DFT results

DFT (PBEsol) gives AgAlS2 (P3m1) (+3% shear strain between [1-100] and [0001]) a hole mass (harmonic mean over directions) of 0.684 m_e, an energy relative to the unstrained cell of 1.220 meV/atom and a shear stress of 0.727 GPa.
DFT (PBEsol) gives double perovskite Cl6Cs2CuSb a density of 4.076 g/cm³, a mean distance to the nearest neighbour of 2.722 Å, a lattice constant a of 10.27 Å and a mean distance from the Sb site to its 4 nearest neighbours of 2.661 Å.
B1WC predicts that AgGaOS (P1, triclinic) (P1 atomic arrangement with 55% mixed pairs) (remark: doubtful: a label or description may not fit the structure that was computed) has an onset of strong absorption (10 per μm) of 3.529 eV, a reflectance at 589 nm of 18.11 %, a refractive index at 589 nm of 2.481, an extinction coefficient at 589 nm of 0.014, a refractive index at 193 nm of 2.355 and an extinction coefficient at 193 nm of 1.140.
SevenNet-l3i5 (machine-learned potential) gives Sc2MnCuGe4 (Amm2) a lowest optical phonon at the zone centre (negative if imaginary) of 39.46 cm⁻¹.
PET-OMAD-S (machine-learned potential) predicts that Bi2GaTl (Ama2, orthorhombic) (remark: without LO-TO splitting) has a highest zone-center phonon of 170 cm-1.
DFT (r2SCAN) predicts that Bi2O8PdPt (P2/m, monoclinic) (+1% biaxial strain in (100), no Poisson relaxation) has a density of states within about 0.4 eV of the Fermi level of 0.353 states/eV per atom.
mTASK gives MgZrIrAl (F-43m) an electron effective mass of 1.30 m_e.
rev-vdW-DF2 gives SOI2 (P21/c) (at 1 GPa) a calculated smallest direct gap of 1.126 eV.
hybrid DFT (HSE06) predicts that MnCu2Ga (Fm-3m) (started as Fm-3m) has a density of states within about 0.2 eV of the Fermi level of 0.234 states/eV per atom, a spin polarisation near the Fermi level of -10.90 % and a largest spin moment on one atom of 4.153 μB.
vdW-DF3-opt1 gives C14H14Cl2HgN2O (P-1) (at 3 GPa) a hole mass (harmonic mean over directions) of 3.828 m_e.
DFT (r2SCAN) gives S7SnZn6 (R3m, rhombohedral) a median energy of the optical transitions of 6.097 eV.
DFT (PBEsol) predicts that Mo2NiW2 (P1, triclinic) (+0.75% biaxial strain parallel to (001)) (remark: doubtful: it relaxed to a cell whose proportions differ from the given one's by over 8%) has a volume of 15 Å³/atom.
LAK gives wolframite nickel tungstate (-2% biaxial strain parallel to (010)) a magnetic moment of 0.3 μB/atom.
SCAN0 predicts that O7Pb3Sn2 (R-3c, rhombohedral) has a calculated smallest direct gap of 4.282 eV.
hybrid DFT (HSE06) predicts that pentaniobium trisilicide (I4/mcm, tetragonal) has a density of states within about 0.4 eV of the Fermi level of 0.327 states/eV per atom.
hybrid DFT (HSE06) predicts that Br2Li4O (I4/mmm, tetragonal) has a calculated smallest direct gap of 6.218 eV.